First-principles data

When the Se_{S} defect in Janus SnSeS is calculated with hybrid DFT (HSE06) (remark: further charges may be stable), the (+2/0) thermodynamic transition level above the valence band edge is 0.01 eV and the (+2/0) thermodynamic transition level below the conduction band edge is 1.61 eV.